crystal & symmetry & case & method & remark & result \\
\hline
SiO$_{2}$(101) (α-cristobalite, single SiOH: 4.9 nm⁻²) & - & Hf atom (in C4H14HfN3; bonded to 3 N, and to 2 O of the surface) of the adsorbed product of the step O-Hf(C5H5)(NMe2)2* + NH3 → O-Hf(NH2)(NMe2)2* + CpH (earlier: HfCp(NMe2)3 binds at O-H and loses NMe2 as HNMe2), coverage 0.61 × 10¹⁴ cm⁻² & PBEsol ΔSCF on r2SCAN+rVV10 geometries & its lab check passed, but had no case like this; its calibration, in a metal, may not carry over; the product may have lower forms; less sure for a transition metal in a compound & Hf 4f7/2 XPS peak position on a binding-energy scale zeroed at the adsorbate-free surface's vacuum level and calibrated with one measured line 20.77 eV \\
the reaction SiF2I* → SiF2* + I* on Si-terminated NiSi2(111) & - & - & rev-vdW-DF2 & this method missed its lab check & activation energy from the adsorbed reactant 0.61 eV \\
amorphous InGaZnO4 & - & O atom (bonded to 2 In, 1 Ga and 1 Zn; 3.98 Å from the defect) at interstitial H (charge -1; as H on metal; nearest metals In at 1.8 Å, In at 1.8 Å, Ga at 2.7 Å, Ga at 3.1 Å and In at 3.2 Å) & r2SCAN & such values missed their lab check; a learned potential made the glass; usually not the lowest form at this charge & NQCC C_Q for ¹⁷O 2.45 MHz; quadrupolar asymmetry parameter η$_{Q}$ 0.58 \\
theta-Al$_{2}$O$_{3}$ & - & V$_{\mathrm{Al}}$–N$_{\mathrm{O}}$, charge +3, at a 3-fold site of O, Cs symmetry, local vibrational mode: the highest of 2 & RPBE at r2SCAN's lattice & its lab check passed, but had no case like this & harmonic vibrational frequency 1086 cm-1 \\
3C-SiC & F-43m & Mn on Si's site & DD-RSH-CAM & this method missed its lab check on levels & FWHM at room temperature of the luminescence from electron capture by a centre of charge +1 0.36 eV \\
clean Ru(0001) surface & - & C atom (bonded to 2 H and C, and to 2 Ru of the surface; one of 2 alike) of intact adsorbed C2H4, coverage 0.99 × 10¹⁴ cm⁻² & PBEsol ΔSCF on r2SCAN+rVV10 geometries & - & carbon 1s electron binding energy below the Fermi level after calibration against a single experimental peak 284.40 eV \\
free-standing (01-11) film of 6 cation layers cut from hexagonal (P-3m1) La2O3 & - & indexed on a 3.9 × 3.9 × 6.1 Å cell, 2×1 cell, with 1 × (O replaced by 2 F) on each face per 55 Å² cell & r2SCAN on r2SCAN+rVV10 geometries & not checked against measurements & surface energy σ (mean of both faces, relative to the crystal and free HF and H2O at 0 K) -0.19 J m⁻²; energy relative to the bulk hexagonal (P-3m1) phase and free HF and H2O at 0 K -54.6 meV per cation; substitution energy per O replaced with 2 F, relative to the clean slab, with HF as reactant and H$_{2}$O as by-product (negative if exothermic) -3.222 eV; absolute electrostatic potential energy difference between the vacuum regions on either side of the slab 0.00 eV \\
O interstitial in a stack of monoclinic HfO$_{2}$(010) between two Pt(111) electrodes & - & 2.9 angstrom beneath interface no. 1 within the electrode, 9.4×10¹³ per square centimetre & LAK & one site in one model; run without spin; only its sign was checked against measurements & electron Schottky barrier shift (positive if the effective work function rises) 0.03 eV \\
Hf(MeCp)2Me(OMe) adsorbed on bare TiN(100) & - & not dissociated, surface concentration 0.56E14 cm-2 & r2SCAN+rVV10 & - & distortion energy of the surface on adsorption 0.13 eV; E(adsorbate in adsorbed geometry) − E(relaxed free adsorbate) 0.39 eV; interaction term of the adsorption energy, with adsorbate and surface in their deformed geometries -1.92 eV; ΔE$_{c}$,nl on adsorption (nonlocal dispersion term) -0.95 eV \\
zinc-blende SiC (3C, F-43m) with 6.25% Bi substitution on the Si sublattice (3.0×10²¹ dopants/cm³) & - & periodic charge-neutral doping, pristine r2SCAN lattice constants & r2SCAN & not checked against measurements & mean normal strain (ε$_{xx}$ + ε$_{yy}$ + ε$_{zz}$)/3 on freeing the cell 1.265 %; dopant lattice expansion coefficient β = (Δa/a)/N 4.18 Å^3; calculated lattice-strain contribution to the doping-induced band gap change 0.025 eV \\
GaP & F$\bar{4}$3m, #216 & bismuth on a phosphorus site at an antiphase domain boundary lying on (110), after in-plane rigid-body translation from the ideal structure, charge state 0, relative to the same site in the bulk & PBEsol on rescaled r2SCAN geometries (VASP) & not checked against measurements; the reference site may not be converged & site energy at 1.0 Å from the fault center with 1 P and 3 Ga neighbors -0.205 eV; segregation energy at a site with 4 gallium neighbours, 2.9 Å from the fault centre 0.107 eV \\
a free-standing (011) film of 8 cation layers cut from polar orthorhombic (Pca21) ZrO2 & - & polar axis c, with 1 × (O added as a peroxide) on each face per 38 Å² cell, faces named by its polarization as cut & r2SCAN+rVV10 & not checked against measurements; the film left that phase as it relaxed, and what it became depends on the search & mean d(M–O_3c) at the P⁻ surface 2.12 Å; mean Bader charge q$_{B}$ of oxygen with 3 cation neighbours at the negatively polarised face -1.30 e; mean bond length of peroxide O bound to 2 cations (at the polarization's negative face) 2.22 Å; mean Bader charge of peroxide O bound to 2 cations (at the polarization's negative face) -0.69 e \\